DFT results

At the PBE level, monoclinic In6Al intermetallic (space group C2/m) shows a lattice constant a of 11.66 Å, a lattice constant b of 3.331 Å, a lattice constant c of 9.405 Å, a density of 6.510 g/cm³, a mean distance to the nearest neighbour of 3.161 Å and a β of the conventional cell of 91.13 °.
According to PBE, Sb_Mg in trigonal MgZn2O3 (magnesium zinc oxide) (space group P-3m1) (in-plane biaxial strain of +3%, (0001) orientation (pseudocubic {111}), 1-in-4 substitution) (remark: doubtful: it includes the strain energy of another functional's geometry) has a substitution energy of 6.48 eV.
At the PBEsol level, PtCu5 (space group P-3m1) shows a density of states within about 0.2 eV of the Fermi level of 0.330 states/eV per atom.
At the LDA level, rhombohedral Sn8Sb4Br3Cl (space group R-3m) shows a volume of 29.3 Å³ per atom.